According to ωB97X-D3(BJ), the gas-phase reaction between Ga(CH$_{3}$)$_{3}$ and atomic F yielding Ga(CH$_{2}$)(CH$_{3}$)$_{2}$ and HF by abstraction has a first product's Hirshfeld charge on gallium of 0.49 e, a F-H distance (new bond, second product) of 0.93 Å, a Mayer bond order of the new F-H bond in the second product of 0.97 and a charge on the fluorine centre in the second product by Hirshfeld partitioning of -0.22 e.